{"formula": "Ga5AlSb6", "sg": "C222", "case": "-4.5% (001) biaxial strain, out-of-plane dimension fixed", "xc": "RPBE", "calculated VBM–CBM gap [eV]": 0.5}
{"formula": "thenardite (Na2SO4)", "sg": "Fddd", "case": "+2% uniaxial strain along [100]", "xc": "LDA", "calculated VBM–CBM gap [eV]": 5.2}
{"formula": "Hg2AsCl", "sg": "R3m", "xc": "r2SCAN+D3(BJ)", "calculated VBM–CBM gap [eV]": 0.0}
{"formula": "CsGeBrI2", "sg": "P4/mmm", "xc": "revPBE", "calculated VBM–CBM gap [eV]": 0.3}
{"formula": "cesium magnesium fluoride", "sg": "Pm-3m", "case": "(001) in-plane biaxial strain of +0.8%", "xc": "HSE06@PBE", "calculated VBM–CBM gap [eV]": 9.1}
{"formula": "TiNiSi4", "sg": "P2/c", "case": "at a pressure of 10 GPa", "xc": "PBEsol", "calculated VBM–CBM gap [eV]": 0.0}
{"formula": "MgBi2TiO6", "sg": "R-3", "xc": "HSE06", "calculated VBM–CBM gap [eV]": 3.7}
{"formula": "AlBSb2", "sg": "P-4m2", "xc": "r²SCAN", "remark": "doubtful: the gap is so narrow that the bands may be crossed or inverted", "calculated VBM–CBM gap [eV]": 0.1}